| Compound | Space group | Case | Method | Remark | Result |
|---|---|---|---|---|---|
| gaseous SeH(iPr) | - | name: hydrido(isopropyl)selenium | ωB97M-V//ωB97X-D3(BJ) | the ion is at best metastable | contribution of selenium 4p atomic orbitals to the molecular orbital holding the excess electron in the dissociated anion 95 %; spatial extent (rms radius) of the excess-electron orbital in the fragmented anion 1.7 Å |
| Si-site vacancy close to the interface of a HfO₂/SiO₂ bilayer on Si(110) | - | 0.6 Å into the Si from interface 4, the lower (110) face of Si against SiO2, at a site bonded to 1 O + 3 Si | r²SCAN | one site in one model; shallow levels aren't counted; the defect moves or rebonds away from this site; includes a wider rearrangement of the stack | charge state of lowest formation energy over the whole Si band gap 0.00 e |
| non-crystalline In-Ga oxide of metal composition In:Ga = 1:5 | - | Ga atom (bonded to 4 O at 1.80 to 1.94 Å) (the lower in coupling of 2 such), defect-free, quenched sample 5 | r2SCAN with semicore states | such values missed their lab check; a learned potential made the glass | ⁷¹Ga quadrupole coupling constant (C_Q) 20.4 MHz |
| unsupported 6-cation-layer Hf₀.₅Zr₀.₅O₂ (010) slab cleaved from the centrosymmetric orthorhombic Pbcn phase | - | indexed on a 4.9 × 5.7 × 5.2 Å cell, Hf and Zr in alternate planes, with 1 H2O taken up on each face per 26 Å² cell | one-shot HSE06 on r2SCAN+rVV10 orbitals and geometries | not checked against measurements; it may have no barrier to the lower form; sensitive to the arrangement of H; only metastable; the k-mesh can miss a band edge | E_vac − E_CBM(bulk) at the surface with the higher vacuum level 1.88 eV; EA (bulk band edge, lower-vacuum-level surface) 1.35 eV |
| a single Co adatom on Mo(110) with Ge in a quarter of its top layer | - | - | PBEsol | the same calculation in r2SCAN+rVV10 missed its lab check on metal adatoms; the added element's arrangement is assumed | adatom binding energy relative to the free atom (negative = bound) -4.732 eV |
| surface step BH₃* + F* → BH₂* + HF* on an Ir(211) slab carrying 12.8 preadsorbed F atoms per nm² | - | 1.09 nm² cell | r2SCAN+rVV10//rev-vdW-DF2 | not checked against measurements; the layer rearranges into a higher form than its reference, and a lower one may exist; a bond is so stretched that an adsorbate may be little more than its pieces; an adsorbed state may be short-lived | ΔE_rxn (species adsorbed separately) -1.63 eV |
| clean Ni(111) | - | ordered monolayer of the thiol C18H38S (R-SH → RS* + ½ H2, R = octadecyl), 5.5 molecules per nm², 2 per cell | r2SCAN+rVV10 on rev-vdW-DF2 geometries | not checked against measurements | monolayer formation energy per molecule from the uncoated substrate and the vapor (negative values favorable) -3.26 eV; work function of the bare surface 5.01 eV |
| one N atom on free-standing graphene with a Stone-Wales defect | - | at its deepest site | HSE06-D3(BJ) on r2SCAN+rVV10 geometries | bonds of the sheet break open; new bonds form within the sheet | total magnetization 1 Bohr magnetons |
| substitutional Al on the W site next to S vacancy in freestanding 2H-WS₂ monolayer | - | - | r2SCAN+rVV10 + spin-orbit coupling | such values missed their lab check | (-1/-2) level relative to the valence band maximum 2.09 eV; (-1/-2) level's depth below the conduction band minimum -0.38 eV; CTL (-1/-2) w.r.t. vacuum -3.63 eV |
| Ti₂AlN | P6₃/mmc | Irᵢ center | PBEsol on r2SCAN geometries | not checked against measurements | Ir defect formation energy (reference: elemental bulk Ir) 0.96 eV |
| dangling bond of Si3≡Si• type near the Si(001)/Al₂O₃ interface | - | 0.5 Å into the Si from interface 2, the lower (001) face of Si against Al2O3, total charge 0, reaction: Si-H + H2O → Si-OH + H2 | HSE06 | one path at one site in one model; the reactants have a lower arrangement; not checked against measurements | initial-state energy relative to the isolated neutral passivated site and gas-phase H₂O -0.16 eV |
| Gd-substituted Pbca ZrO₂ (antipolar orthorhombic), Gd/(all cations) = 12.5%, compensating O vacancy site fraction = 3.12% | - | clamped to the polar phase's (001) plane at +2% biaxial strain, in its own lowest orientation, one quasi-random Zr28Gd4O62 cell | r²SCAN | not checked against measurements; a more distorted form of the stress-free polar phase is lower | ΔE relative to the polar Pca2_1 film -22.2 meV per formula unit |